{"compound": "(010) CsZnInP2 surface", "space_group": "C2/m", "system": "thickness t = 4.2 Å", "method": "LDA", "electron affinity [eV]": 2.70}
{"compound": "(010) HgSnS surface", "space_group": "P21/m", "system": "thickness t = 11.9 Å", "method": "PBEsol+D3(BJ)", "electron affinity [eV]": 4.17}
{"compound": "(010) Ba2SiO2S2 surface", "space_group": "P21/m", "system": "thickness t = 6.1 Å", "method": "r2SCAN+D4", "electron affinity [eV]": 1.56}
{"compound": "(010) Sr2Bi2O2S3 surface", "space_group": "C2/m", "system": "thickness t = 5.9 Å", "method": "PBEsol", "electron affinity [eV]": 3.53}
{"compound": "(101) alpha-cristobalite GeO2 surface", "space_group": "P41212", "system": "thickness t = 12.3 Å", "method": "SCAN+rVV10", "electron affinity [eV]": 5.10}
{"compound": "(10-10) CsInBr3 surface", "space_group": "R-3", "system": "thickness t = 7.0 Å", "method": "r2SCAN", "electron affinity [eV]": 3.52}
{"compound": "Sb2AsS2", "space_group": "C2/m", "system": "sheet, 1 layer", "method": "LDA", "electron affinity [eV]": 3.66}
{"compound": "(001) InGa2AlO6 surface", "space_group": "C2/c", "system": "thickness t = 5.2 Å", "method": "HSE06", "electron affinity [eV]": 4.63}